First-principles data

crystal; symmetry; method; near-Fermi-level density of states (DOS, window half-width ≈ 0.2 eV) [states/eV per atom]
PtPdGeSi; Pmn2_1, orthorhombic; HSE06 hybrid DFT; 0.233